First-principles data

Within HSE06, an interstitial Ti atom (Tiᵢ) in baddeleyite-type HfO₂ (N↑ − N↓ equivalent to 0 μB at q = 0 and 1 μB at q = -1) (remark: the spin is unsure) is found to have a configuration coordinate displacement ΔQ for the 0/-1 transition of 4.56 amu^½ Å and a max. atomic displacement, 0/-1 of 0.48 Å. A Ta atom occupying a Si lattice site (TaSi) in β-N₄Si₃ (space group P6₃/m) (N↑ − N↓ equivalent to 0 μB at q = -1 and 1 μB at q = -2) was studied in r2SCAN (remark: the spin is unsure), where its configuration coordinate displacement ΔQ for the -1/-2 transition equals 1.98 amu^½ Å and its max. atomic displacement, -1/-2 equals 0.20 Å. An interstitial Cu atom (Cuᵢ) in low quartz (O₂Si) (spin-polarized, total moment 1 μB at charge state 0 and 0 μB at charge state -1, not the lowest-energy structure but a metastable one at charge state -1) was studied in HSE06 (remark: one charge is never the lowest (negative U)), where its configuration coordinate displacement ΔQ for the 0/-1 transition equals 3.48 amu^½ Å and its max. atomic displacement, 0/-1 equals 0.28 Å. Within DD-r2SCAN, an Al atom occupying a Si lattice site (AlSi) in 4H-CSi (Si(h) site, total magnetization 1 μ_B (q = 0) and 0 μ_B (q = -1)) is found to have a configuration coordinate displacement ΔQ for the 0/-1 transition of 0.54 amu^½ Å and a max. atomic displacement, 0/-1 of 0.05 Å. Within HISS, a F–vacancy defect pair (Fᵢ–Vac_Si) in Si (N↑ − N↓ equivalent to 0 μB at q = +1 and 1 μB at q = 0) is found to have a configuration coordinate displacement ΔQ for the +1/0 transition of 6.08 amu^½ Å and a max. atomic displacement, +1/0 of 0.69 Å.